Relaxed structures from a DFT study of N on O's site near the interface of SiO2 on Si(001)

They can include metastable forms and reference structures, such as a clean host or a free molecule. Learned potentials proposed many of the starting structures, and made any amorphous part.

A periodic cell (H12NO171Si332, net moment 1 μB), relaxed in HSE06:
516
Lattice="12.1738 12.1738 0 -12.1738 12.1738 0 -0.3008 0.1299 29.8115" pbc="T T T"
O 0.961 8.325 0.043
O 0.976 20.531 0.024
O 5.979 6.052 0.135
Si -2.799 11.251 0.128
O 5.991 18.227 0.142
O 3.785 13.575 0.237
Si 9.732 11.752 0.315
O -8.329 13.526 0.252
Si 2.45 8.961 0.427
O 8.344 10.916 0.351
Si 2.475 21.14 0.42
O -1.732 10.112 0.522
Si -9.888 13.091 0.554
Si 2.235 13.12 0.561
Si -0.469 19.96 0.647
Si 4.486 5.548 0.654
Si -4.689 6.585 0.698
Si -0.454 7.676 0.659
Si -5.036 10.548 0.655
Si 6.822 10.46 0.734
Si -6.858 14.076 0.726
Si 5.264 14.093 0.726
Si 4.494 17.725 0.656
Si -4.718 18.769 0.719
O -1.259 22.905 0.732
Si -0.255 3.896 0.767
Si -0.273 16.151 0.778
Si -2.596 3.239 0.91
Si -2.607 15.477 0.934
O -2.314 12.504 1.008
Si -9.83 10.98 1.716
Si 2.292 10.995 1.706
Si 3.512 7.335 1.84
Si 3.523 19.515 1.833
Si -1.171 21.775 1.942
Si 1.13 2.415 1.959
Si -0.076 5.863 2.005
Si 7.146 8.528 2.009
Si -4.956 8.566 1.954
Si -1.267 9.427 1.956
Si -6.037 12.236 1.953
Si 6.004 12.244 1.986
Si 9.661 13.401 2.037
Si 1.105 14.644 1.972
Si -0.1 18.133 2.012
Si -3.738 4.927 2.071
Si -7.356 15.898 2.082
Si 4.816 15.911 2.093
Si -3.767 17.133 2.085
Si -2.509 13.572 2.232
Si 0.506 10.409 3.195
Si -7.979 11.551 3.167
Si 4.104 11.558 3.209
Si 2.921 3.125 3.334
Si 1.761 6.632 3.274
Si -6.842 7.998 3.252
Si 5.29 7.962 3.308
Si 9.06 9.144 3.268
Si 2.916 15.311 3.339
Si 1.775 18.815 3.278
Si 0.607 22.545 3.273
Si -0.629 1.701 3.359
Si -1.92 5.537 3.412
Si -3.132 9.078 3.356
Si 7.811 12.823 3.366
Si -5.544 16.444 3.44
Si 6.646 16.445 3.426
Si -1.931 17.744 3.416
Si -4.354 12.853 3.458
Si -0.591 13.958 3.46
Si -1.3 3.613 4.649
Si 1.125 8.539 4.561
Si -7.408 9.791 4.646
Si -8.622 13.383 4.577
Si 3.517 13.397 4.601
Si 1.177 20.686 4.615
Si 2.362 4.904 4.732
Si 5.977 6.149 4.688
Si -6.178 6.168 4.652
Si 4.733 9.791 4.657
Si -3.725 10.95 4.689
Si 8.434 10.959 4.656
Si -0.054 12.112 4.74
Si -1.297 15.856 4.703
Si 2.363 17.087 4.737
Si -2.517 19.566 4.735
Si -0.05 24.276 4.731
Si -2.517 7.328 4.78
Si -4.97 14.643 4.808
Si 7.223 14.614 4.752
Si 0.508 4.27 6.025
Si -0.65 7.962 6.033
Si 2.919 9.145 5.999
Si -5.573 10.359 6.027
Si 6.591 10.365 6.01
Si 10.253 11.546 6.043
Si -10.397 12.785 6.025
Si 1.761 12.784 6.049
Si -6.842 13.997 6.037
Si 5.345 13.991 6.007
Si 4.205 17.695 6.048
Si -4.363 18.928 6.05
Si -0.651 20.142 6.031
Si 2.967 21.315 6.017
Si 4.187 5.506 6.07
Si -4.373 6.725 6.069
Si -1.913 11.553 6.063
Si -3.108 15.248 6.086
Si 9.066 15.22 6.058
Si 0.518 16.477 6.058
Si 1.143 2.449 7.375
Si -3.743 4.88 7.4
Si -0.081 6.107 7.377
Si 3.558 7.34 7.394
Si -4.966 8.549 7.419
Si 7.2 8.56 7.41
Si -1.293 9.749 7.427
Si -9.819 10.963 7.386
Si 2.349 10.96 7.396
Si -6.189 12.185 7.389
Si 5.984 12.188 7.378
Si -2.508 13.403 7.405
Si 9.666 13.391 7.394
Si 1.132 14.63 7.385
Si -7.402 15.833 7.4
Si 4.786 15.835 7.371
Si -3.739 17.089 7.405
Si -0.08 18.305 7.398
Si 3.586 19.51 7.405
Si -1.299 21.927 7.421
Si -0.684 1.849 8.739
Si -1.908 5.507 8.74
Si 1.739 6.706 8.745
Si 4.17 11.569 8.748
Si -4.353 12.809 8.738
Si 7.82 12.805 8.731
Si 2.962 15.244 8.734
Si 1.751 18.894 8.749
Si -6.774 7.927 8.785
Si 5.385 7.934 8.768
Si -3.13 9.138 8.777
Si 0.525 10.389 8.768
Si -8.006 11.57 8.753
Si -0.688 14.03 8.754
Si -9.222 15.241 8.751
Si -5.57 16.449 8.751
Si 6.604 16.433 8.75
Si -1.906 17.691 8.755
Si -3.136 21.314 8.771
Si 0.526 22.564 8.758
Si -1.28 3.683 10.101
Si 2.367 4.89 10.114
Si -2.539 7.292 10.128
Si 1.114 8.534 10.087
Si -7.392 9.76 10.116
Si 4.781 9.761 10.113
Si -3.74 10.994 10.1
Si 8.431 10.992 10.097
Si -12.253 12.223 10.114
Si -0.081 12.224 10.12
Si -8.616 13.412 10.098
Si 3.559 13.415 10.09
Si -4.941 14.635 10.109
Si 7.231 14.624 10.109
Si -1.283 15.864 10.112
Si 2.373 17.064 10.105
Si -6.189 18.263 10.129
Si 5.994 18.251 10.133
Si -2.542 19.475 10.134
Si 1.119 20.717 10.089
Si 2.942 9.13 11.432
Si 10.254 11.623 11.45
Si -6.783 14.022 11.441
Si 5.389 14.015 11.441
Si 2.943 21.307 11.437
Si -3.115 3.097 11.459
Si 0.561 4.267 11.468
Si 4.166 5.491 11.514
Si -4.357 6.667 11.505
Si -0.702 7.918 11.452
Si -5.567 10.395 11.457
Si 6.606 10.393 11.455
Si -1.92 11.624 11.456
Si -10.435 12.83 11.481
Si 1.742 12.833 11.479
Si -3.117 15.275 11.466
Si 0.568 16.443 11.467
Si 4.169 17.661 11.512
Si -4.363 18.847 11.505
Si -0.699 20.096 11.452
Si -0.039 6.095 12.8
Si 3.528 7.344 12.843
Si -4.989 8.543 12.773
Si 7.183 8.545 12.777
Si -1.346 9.761 12.759
Si -9.847 10.956 12.76
Si 2.327 10.954 12.755
Si -6.178 12.225 12.819
Si 5.993 12.22 12.82
Si -2.497 13.47 12.819
Si 9.676 13.467 12.814
Si -7.371 15.811 12.844
Si 4.801 15.806 12.843
Si -0.037 18.27 12.799
Si 3.528 19.515 12.841
Si -1.345 21.938 12.758
Si 1.181 2.479 12.888
Si -3.73 4.855 12.913
Si 1.182 14.654 12.889
Si -3.735 17.034 12.916
Si -6.804 7.976 14.148
Si -3.19 9.195 14.104
Si 8.985 9.198 14.104
Si 0.497 10.319 14.079
Si 4.135 11.549 14.115
Si -8.036 11.554 14.113
Si 0.496 22.494 14.08
Si -0.684 1.898 14.204
Si -1.822 5.505 14.175
Si 1.733 6.692 14.235
Si 5.369 7.977 14.152
Si -4.349 12.924 14.155
Si 7.823 12.92 14.152
Si -0.682 14.076 14.208
Si -1.822 17.68 14.175
Si 1.734 18.865 14.236
Si -9.128 15.185 14.28
Si 3.046 15.183 14.282
Si -5.603 16.397 14.276
Si 6.572 16.393 14.272
Si -2.458 7.4 15.416
Si -3.806 11.064 15.42
Si 8.368 11.065 15.422
Si -0.102 12.148 15.408
Si -2.458 19.576 15.414
Si -0.102 24.323 15.409
Si -6.201 6.163 15.475
Si 1.052 8.54 15.544
Si -7.403 9.784 15.523
Si 4.771 9.783 15.53
Si -6.203 18.339 15.48
Si 1.051 20.713 15.544
Si -1.254 3.71 15.625
Si 2.501 4.894 15.591
Si -8.585 13.27 15.613
Si 3.586 13.266 15.615
Si -1.255 15.888 15.633
Si 2.5 17.066 15.593
Si -5.031 14.564 15.743
Si 7.141 14.561 15.74
Si -4.234 6.593 16.633
Si -4.234 18.772 16.634
Si -1.895 11.428 16.706
Si 10.28 11.429 16.708
Si 2.834 9.347 16.805
Si -9.34 9.351 16.798
Si -5.738 10.927 16.752
Si 6.437 10.926 16.756
Si -10.397 12.271 16.793
Si 1.774 12.267 16.797
Si -3.291 3.556 16.873
Si 0.681 4.319 16.914
Si -0.924 8.454 16.865
Si -3.294 15.735 16.882
Si 0.682 16.495 16.923
Si -0.924 20.627 16.865
Si 4.304 5.573 17.007
Si -6.644 13.214 16.988
Si 5.529 13.212 16.988
Si 4.305 17.747 17.001
O -3.888 5.066 17.104
O -3.888 17.245 17.107
O -1.439 9.948 17.23
O -1.437 22.122 17.231
O -9.849 10.816 17.299
O 2.321 10.812 17.305
O 0.4 5.766 17.602
O 0.413 17.941 17.616
H -7.382 16.517 17.698
H 4.793 16.521 17.699
O -4.328 7.63 17.888
H -2.14 12.308 17.879
H 10.035 12.307 17.882
O -4.323 19.809 17.89
O 3.084 8.416 18.143
O -5.297 10.158 18.145
O 3.084 20.594 18.135
O 1.053 3.334 18.159
O 6.878 10.159 18.151
O -10.898 12.931 18.192
O 1.269 12.927 18.195
O 1.046 15.504 18.166
O -2.955 3.111 18.413
O -0.829 7.837 18.372
O -2.971 15.292 18.427
O -0.833 20.008 18.371
Si 4.155 7.299 18.649
Si 4.153 19.476 18.639
Si -0.472 6.342 18.83
Si -5.142 8.682 18.793
Si 7.034 8.683 18.799
Si -0.47 18.517 18.836
O -6.628 8.072 18.948
O 5.549 8.07 18.949
Si 1.591 2.09 19.029
O -1.813 5.47 18.969
Si 1.585 14.258 19.035
O -1.805 17.635 18.97
Si -7.568 13.512 19.201
Si 4.6 13.506 19.2
O -8.973 14.364 19.225
O 3.195 14.359 19.227
Si -2.511 4.153 19.58
Si -2.511 16.329 19.593
O -7.862 12.027 19.819
O 4.303 12.019 19.811
O 3.735 6.727 20.134
O 3.725 18.901 20.12
O 0.394 6.329 20.171
O -4.333 8.839 20.178
O 7.839 8.833 20.187
O -6.541 14.295 20.179
O 5.625 14.283 20.185
O 0.382 18.514 20.185
O 0.786 1.988 20.429
O -3.773 4.644 20.429
O 0.782 14.154 20.436
O -1.415 3.418 20.47
O -1.419 15.582 20.478
O -3.757 16.839 20.456
H -10.052 11.037 20.639
H 2.116 11.019 20.63
O -6.079 17.936 20.821
O 6.08 17.92 20.798
H 2.408 7.957 21.059
O -3.452 11.155 21.136
O 8.723 11.15 21.122
Si -8.715 11.42 21.084
Si 3.453 11.406 21.074
O -1.582 13.05 21.148
O 10.592 13.052 21.104
O -4.168 13.648 21.082
O 7.999 13.64 21.083
H 2.402 20.128 21.061
Si -0.638 2.203 21.16
Si -0.638 14.375 21.177
Si 4.716 6.378 21.399
Si 4.708 18.548 21.381
Si -4.905 4.928 21.518
Si -4.05 9.704 21.515
Si 8.123 9.705 21.52
Si -5.618 14.207 21.503
Si 6.549 14.198 21.508
Si -4.895 17.112 21.542
Si 0.539 6.959 21.646
Si 9.122 12.618 21.639
O 1.702 8.072 21.7
O -7.966 10.135 21.715
O 4.208 10.124 21.703
Si -3.061 12.622 21.66
Si 0.532 19.141 21.661
O 1.706 20.241 21.714
O -0.847 7.657 22.062
O -5.45 15.699 22.098
O 6.717 15.694 22.094
O -0.846 19.849 22.084
O -7.132 7.72 22.197
O 5.038 7.722 22.222
O -8.814 12.572 22.221
O 3.352 12.551 22.217
O 4.023 5.251 22.32
O -5.449 9.816 22.298
O 6.723 9.819 22.303
O 4.01 17.424 22.302
O -2.979 9.026 22.492
O -2.982 21.21 22.505
O 0.819 5.705 22.626
Si -6.936 9.273 22.595
Si 5.235 9.28 22.603
O -6.301 13.266 22.637
O 5.864 13.259 22.645
O 0.8 17.882 22.639
O -0.405 2.655 22.693
O -0.396 14.841 22.705
O -4.397 5.823 22.765
O -4.398 17.991 22.807
O -2.199 4.578 23.204
Si -1.79 8.24 23.217
Si -7.817 13.335 23.229
Si 4.342 13.327 23.222
O -8.235 14.888 23.224
O 3.92 14.878 23.183
O -2.189 16.766 23.219
Si -1.794 20.429 23.238
O -3.146 12.721 23.275
O 9.072 12.716 23.251
Si 3.904 4.269 23.6
Si 3.893 16.429 23.571
Si -1.161 3.516 23.836
Si -1.158 15.696 23.848
Si -3.219 5.648 23.858
Si -3.208 17.828 23.888
O -2.447 7.041 24.091
O -2.45 19.23 24.112
Si 1.095 5.325 24.161
O -0.911 9.156 24.226
O -7.165 9.444 24.195
O 4.997 9.474 24.2
Si 1.095 17.495 24.167
O -0.919 21.348 24.248
O 2.48 4.536 24.294
O 2.473 16.693 24.275
O -0.882 12.424 24.473
O 11.323 12.424 24.483
Si -2.328 13.123 24.599
Si 9.87 13.115 24.587
O -2.053 2.528 24.744
O -0.067 4.33 24.7
O -7.901 12.634 24.692
O 4.236 12.648 24.696
O -2.063 14.708 24.745
O -0.066 16.504 24.72
O 5.057 16.737 24.657
O -7.106 16.764 24.682
O 1.144 6.68 25.022
O -10.448 12.014 24.968
O 1.688 12.025 24.96
O 1.17 18.846 25.031
O 4.928 7.128 25.189
O 4.765 19.266 25.152
O -3.781 5.116 25.266
O -3.74 17.295 25.309
Si -6.736 8.528 25.464
Si 5.475 8.616 25.493
O -5.111 8.507 25.621
Si -11.92 12.177 25.619
Si 0.216 12.168 25.613
O 7.086 8.754 25.672
Si -0.996 9.38 25.835
Si -9.061 12.29 25.769
Si 3.071 12.302 25.766
Si 4.941 17.825 25.85
Si 4.998 5.676 25.881
O -3.109 12.642 25.907
O 9.046 12.612 25.855
Si -0.956 21.563 25.86
O -2.582 9.416 26.122
O -2.521 21.594 26.217
O -0.244 10.754 26.291
O -0.202 22.938 26.308
Si 1.13 7.383 26.471
O 2.273 8.526 26.506
Si 1.163 19.553 26.478
O 2.302 20.699 26.512
O 0.359 1.334 26.572
O -0.295 8.144 26.629
Si -4.099 9.268 26.639
O 0.308 13.492 26.583
O -0.255 20.32 26.638
Si -4.443 5.114 26.731
O -5.89 5.824 26.716
O -8.857 11.021 26.741
O 3.26 11.033 26.742
O -9.225 13.582 26.739
O 2.898 13.588 26.742
O 3.713 5.314 26.772
Si 8.144 9.34 26.756
O -4.7 10.761 26.825
Si -4.388 17.229 26.78
O 3.7 17.395 26.77
O -5.846 17.916 26.782
O -7.336 9.012 26.892
O 4.808 9.057 26.904
O 7.732 10.831 27.193
Si -3.874 12.097 27.199
O -4.704 15.707 27.198
O 7.356 15.788 27.178
Si -8.833 9.499 27.27
Si 3.298 9.51 27.27
Si 8.479 12.259 27.315
Si -10.576 14.118 27.462
Si 1.547 14.111 27.473
O 1.796 3.566 27.607
O 1.4 6.213 27.576
O 1.746 15.731 27.635
O 1.423 18.386 27.587
O -3.45 5.895 27.749
Si 2.508 5.029 27.802
O -4.87 13.205 27.8
O 7.344 13.293 27.794
Si 2.499 17.176 27.817
O -3.412 17.995 27.829
O -4.011 8.477 28.044
O -4.046 20.563 28.049
O -2.832 11.71 28.372
Si -4.869 14.688 28.433
Si 7.258 14.771 28.416
N 9.72 12.383 28.509
Si -3.439 7.153 28.8
Si -3.438 19.291 28.836
O -9.148 9.402 28.857
O 2.981 9.404 28.856
O -10.857 13.406 28.891
O 1.253 13.401 28.9
H -0.175 4.262 29.163
H -6.132 10.471 29.229
H -0.178 16.483 29.175
O 3.173 5.171 29.273
O -1.915 7.424 29.345
H 5.732 10.35 29.314
O -6.26 14.767 29.273
O 5.884 14.776 29.285
O 8.541 15.153 29.308
O 3.183 17.331 29.278
O -1.921 19.659 29.345
O -3.604 15.01 29.376
